DFT results

r2SCAN gives Mg₂SSe in I4₁/amd (at a pressure of 2 GPa) a V/N of 19 Å3/atom.